Formula; Symmetry; Case; Method; Remark; Result
SnSiGe2; Pmc21; (010) face, 14.2 Å film, hydrogen-capped; vdW-DF2; -; electron affinity 4.05 eV
RuBaP; P4/nmm; -; PBEsol; -; volume 26.2 Å³ per atom
Sn3Au2In2; I4mm; Hg dopant on an In site (Hg(In)) (12-fold site), 1 in 10; HSE06; -; density of states within about 0.4 eV of the Fermi level 0.344 states/eV per atom
AlGa3Sr2; P-6m2; Sn dopant on a Ga site (Sn(Ga)) (site 2 of 3), 1 in 12; LDA; doubtful: it includes the strain energy of another functional's geometry; substitution energy -0.31 eV
CuC3NH4I; P-1; two-dimensional (2D) nanosheet, 2 layers; SOGGA; -; electron affinity 3.36 eV
Ti2Ni3Cu3; R32; (10-10) surface, 5.9 Å film; r2SCAN; -; "mean distance to the nearest neighbour 2.386 Å; distance between the film's outermost nuclei 4.249 Å; shortest distance between two atoms 2.298 Å"
Zn2Ti3N; P4132; (001) face, 5.1 Å film; HISS; -; density of states within about 0.2 eV of the Fermi level 0.580 states/eV per atom
In2Te3 (diindium tritelluride); P1; two-dimensional (2D) nanosheet, 1 layer; rVV10; -; electron effective mass 0.20 electron masses